| crystal | case | method | remark | E_abs for electron photoemission to the conduction band from q = -1 (vertical) [eV] |
|---|---|---|---|---|
| monoclinic hafnium oxide | complex formed by a S-on-O substitution and an O vacancy, on the O site with 3 Hf neighbours at a mean 2.08 Å and the O site with 3 Hf neighbours at a mean 2.08 Å, net spin 0 μB at charge 0 and 1 μB at charge -1, in a metastable form at charge 0 | HISS | one charge is never the lowest (negative U); such values missed their lab check | 1.46 |